First-principles data

compound  space group  functional  remark  mean altermagnetic splitting in HSE06 [eV]
CuBeO2  P-4m2  hybrid DFT (HSE06)  -  0.391
MnTiO4  I4_1md  a test of r2SCAN+U's magnetic order (no splitting calculated)  not an altermagnet  0.000
Ca2FeNbO6  P2_1/c  a test of r2SCAN's magnetic order (no splitting calculated)  not an altermagnet  0.000
GaV2O4  P2/c  a test of r2SCAN+U's magnetic order (no splitting calculated)  not an altermagnet  0.000
SrPrFe2O5F  Imm2  hybrid DFT (HSE06)  -  0.028
Ba2Sm2ZnNiMnFeO10  P-4m2  a study of an altermagnet's splitting in HSE06 (with r2SCAN's k-mesh correction)  from a coarse k-mesh  0.030
Li6Mn2O5F3  C2/m  a test of r2SCAN+U's magnetic order (no splitting calculated)  not an altermagnet  0.000
NiCr2S4  C2/m  a test of r2SCAN's magnetic order (no splitting calculated)  -  0.000
Ni5GeO4(BO3)2  Pnma  a study of an altermagnet's splitting in HSE06 (with r2SCAN+U's k-mesh correction)  from a coarse k-mesh  0.006
CuMgNi2O4  I4/mmm  a test of r2SCAN+U's magnetic order (no splitting calculated)  not an altermagnet  0.000
CuCr3TeS4  Pna2_1  a test of r2SCAN's magnetic order (no splitting calculated)  -  0.000
BaMnO3 (barium manganite)  P-6m2  hybrid DFT (HSE06)  -  0.006
K2AgCuF6  P2_1/c  hybrid DFT (HSE06)  -  0.081
MoBO3  R-3c  a test of r2SCAN+U's magnetic order (no splitting calculated)  not an altermagnet  0.000
FeRuO4  I41md  hybrid DFT (HSE06)  -  0.116
CaCrO3  P4/mbm  a test of r2SCAN+U's magnetic order (no splitting calculated)  -  0.000
ZnFe2V3O11  P-1  a test of r2SCAN+U's magnetic order (no splitting calculated)  not an altermagnet  0.000
olivine cobalt(III) phosphate  -  a study of an altermagnet's splitting in HSE06 (with r2SCAN+U's k-mesh correction)  from a coarse k-mesh  0.017
wurtzite manganese(II) oxide  -  a test of r2SCAN+U's magnetic order (no splitting calculated)  -  0.000
InVI3  R3c  hybrid DFT (HSE06)  -  0.014
perovskite calcium manganite  Pnma  a study of an altermagnet's splitting in HSE06 (with r2SCAN+U's k-mesh correction)  from a coarse k-mesh  0.023
V3O4  I4_1/amd  hybrid DFT (HSE06)  -  0.047
Ti2O3 (titanium(III) oxide)  C2/c  a test of r2SCAN+U's magnetic order (no splitting calculated)  not an altermagnet  0.000
ramsdellite manganese dioxide  Pnma  hybrid DFT (HSE06)  -  0.037
Cu3ZnBeO5  Cm  a test of r2SCAN+U's magnetic order (no splitting calculated)  not an altermagnet  0.000
CrCl2 (chromium(II) chloride)  I4_1/a  a test of r2SCAN+rVV10's magnetic order (no splitting calculated)  -  0.000
LaMo2O6  P2_1  a test of r2SCAN+U's magnetic order (no splitting calculated)  not an altermagnet  0.000
Ca3IrO6  R-3  a test of r2SCAN's magnetic order (no splitting calculated)  not an altermagnet  0.000
o-erbium manganite  -  a study of an altermagnet's splitting in HSE06 (with r2SCAN's k-mesh correction)  from a coarse k-mesh  0.015
KCeCl3  Pnma  a test of r2SCAN+U's magnetic order (no splitting calculated)  not an altermagnet  0.000
Co2O(AsO4)  C2/c  a study of an altermagnet's splitting in HSE06 (with r2SCAN's k-mesh correction)  from a coarse k-mesh  0.059
NiO (nickel oxide)  P6_3/mmc  a study of an altermagnet's splitting in HSE06 (with r2SCAN+U's k-mesh correction)  from a coarse k-mesh  0.100